Calculated properties

Cd2RbCs3Br8 in P-3m1, trigonal by r2SCAN+rVV10 shifted to the HSE06 gap -> onset of direct absorption at 1 per μm 4.70 eV, theoretical onset above band gap 0.02 eV, onset of direct absorption at 10 per μm 5.41 eV, direct absorption at 589 nm 0.00 per μm, efficiency of an ideal solar cell 0.5 μm thick by direct absorption 0.0 %
InRh4MgSc2 in R-3m, rhombohedral by r²SCAN -> formation energy -0.9 eV/atom
CrBiO4 in Fddd, orthorhombic by r2SCAN+U -> states at Fermi level with spin-orbit coupling 0.13 per eV per atom
FeBaSi4O10 in P4/ncc, tetragonal by r2SCAN+U shifted to the HSE06 gap -> onset of direct absorption at 1 per μm 4.91 eV, theoretical onset above band gap 0.68 eV, onset of direct absorption at 10 per μm 6.24 eV, direct absorption at 589 nm 0.00 per μm, efficiency of an ideal solar cell 0.5 μm thick by direct absorption 0.0 %
SrPt4Bi in F-43m by r²SCAN -> formation energy -0.5 eV/atom
Eu(OH)2·H2O in P21/m, monoclinic by r²SCAN -> volume 9 Å³/atom
In6Pt3Sr in P21/m, monoclinic by r²SCAN -> electrons per atom (filled shells, Pt 5d) 9.1, band centre from the Fermi level (filled shells, Pt 5d) -3.36 eV, electrons per atom (filled shells, In 5s) 1.2, band centre from the Fermi level (filled shells, In 5s) -5.62 eV, electrons per atom (filled shells, In 5p) 2.0, band centre from the Fermi level (filled shells, In 5p) -3.28 eV
BiCuIO6 in C2/c by HSE -> theoretical band gap 3.0 eV
NaTmS2O8 in P21/m, monoclinic by r²SCAN -> mean Bader basin volume (Na) 8.7 Å³, mean Bader basin volume (Tm) 12.0 Å³, mean Bader basin volume (S) 3.3 Å³, mean Bader basin volume (O) 15.2 Å³
Sc2PtZn3 in Fmmm by r²SCAN -> states at the Fermi level per eV per atom of its element (Sc 3d) 0.73, states at the Fermi level per eV per atom of its element (Pt 5d) 0.16, states at the Fermi level per eV per atom of its element (Zn 3d) 0.009
C12H18Cl2N2O2 in P-1, triclinic by r2SCAN+rVV10 -> energy above hull 176 meV/atom, cohesive energy 4.53 eV/atom, density 1.43 g/cm³
Ru2GdGe2 in I4/mmm, tetragonal by r²SCAN -> permittivity at 633 nm (ε1) 4.8, permittivity at 633 nm (ε2) 17
HfPb2O6 in P42/mnm, tetragonal by HSE -> theoretical least direct gap 2.10 eV, theoretical band gap with spin-orbit coupling 2.14 eV, theoretical least direct gap with spin-orbit coupling 2.14 eV
Pt3Zr7 in P63mc, hexagonal by r²SCAN -> width of hyperbolic range 0.00 eV, mean interband ε2 from 800 to 2500 nm 52
Au4Cu in C2/m, monoclinic by r²SCAN -> reflectance (450 nm) 49 %, reflectance (550 nm) 62 %, reflectance (633 nm) 74 %, reflectance (650 nm) 78 %
PdCaAs in P-6m2, hexagonal by r²SCAN -> mean Bader basin volume (Ca) 13.8 Å³, mean Bader basin volume (Pd) 24.1 Å³, mean Bader basin volume (As) 25.8 Å³